Within r2SCAN+rVV10, rhombohedral PrInTe2 (praseodymium indium telluride) [R-3m] is found to have a bulk modulus K of 31 GPa.

monoclinic ScNi8P2 (scandium nickel phosphide) [C2/m] was studied in r2SCAN, where its net magnetization equals 0.00 μ_B/atom.

orthorhombic Ni3As2 (nickel arsenide) [Ibam] was studied in r2SCAN, where its r2SCAN square-wire resistivity ρ (w = 8 nm, T = 300 K, any SOC correction included) equals 28.6 micro-ohm cm, its τ_Drude (300 K, r2SCAN, SOC-corrected where applicable) equals 13.5 fs, its phonon contribution to the resistivity at 77 K from Ziman's formula with the r2SCAN functional and any spin-orbit coupling (SOC) correction equals 3.27 micro-ohm cm, its r2SCAN plasma energy including any spin-orbit correction equals 4.10 eV, its d ln ρe-ph/dT at T = 300 K (r2SCAN, SOC-corrected where applicable) equals 0.364 % per K and its r2SCAN electrical resistivity anisotropy ratio (max/min, including any SOC correction) equals 1.29.

Within r2SCAN, Dy3Al4 [P-4m2] is found to have a bulk modulus K of 65 GPa.

orthorhombic Ca2ZnO3 (calcium zinc oxide) [Cmcm] was studied in r2SCAN, where its mass per unit volume equals 3.68 g/cm^3 and its E_coh equals 4.94 eV/atom.

tetragonal intermetallic SrCu9Zn2 [I41/amd] was studied in r2SCAN, where its hyperbolic window width ΔE equals 0.00 eV, its C* value in CIELAB colour space equals 12, its lightness L* equals 87, its CIELAB a* equals 6, its CIE 1976 colour parameter b* equals 10 and its minimum plasma energy over polarizations equals 4.21 eV.

Within rev-vdW-DF2, β-Ca3N2 is found to have a mass per unit volume of 2.74 g/cm^3 and an E_hull (compound itself excluded from the hull) of 11 meV per atom. Experimentally, Ca3N2 (α, Ia-3) has a density of 2.67 g/cm³ (X-ray).

Within r2SCAN, orthorhombic Sm3NiSi2 (samarium nickel silicide) [Pnma] is found to have an imaginary part of the interband dielectric function averaged over 800–2500 nm of 26.3, a spectrally averaged (700–1350 nm) volume-normalised absorption of a small nanosphere in water of 5.1 μm² per μm³ and a spectrally averaged (400–700 nm) volume-normalised absorption of a small nanosphere in water of 17.1 μm² per μm³.

Sc2InC [P63/mmc] was studied in r2SCAN, where its heat of formation equals -0.68 eV/atom.

Within r2SCAN, orthorhombic ordered In0.5Ga0.5N(010) [Pmc21] is found to have a γ_surf of 1.64 J m-2.

Within r2SCAN+rVV10, orthorhombic Rb4As3 (rubidium arsenide) [Cmcm] is found to have a modulus of rigidity (G) of 10 GPa and a modulus of elasticity in tension of 25 GPa.

rhombohedral ordered PrTe0.5S0.5(02-21) [R3m] was studied in r2SCAN+rVV10, where its γ_surf equals 1.14 J m-2.